Calculated properties

La2Hf2O5Te2 (I4/mmm), at 300 K | r²SCAN+rVV10 | median speed (heat carriers along the worst direction): 1.8 km/s | median lifetime (heat carriers along the worst direction): 46 ps
Zn2WO4 (C2/c, no. 15), at 300 K | r²SCAN+U | median speed (heat carriers along the best direction): 2.4 km/s | median lifetime (heat carriers along the best direction): 4.4 ps